- trigonal GeSi5C6 (P31m): r²SCAN+rVV10 volume per atom 11 Å³ per atom
- rhombohedral La2CuGaO6 (R-3): DFT-r2SCAN volume per atom 12 Å³ per atom
- rhombohedral SrLa2SnF4 (R-3m): DFT-r2SCAN volume per atom 21 Å³ per atom
- monoclinic GdAl23Si6O48 (Pm): DFT-r2SCAN volume per atom 10 Å³ per atom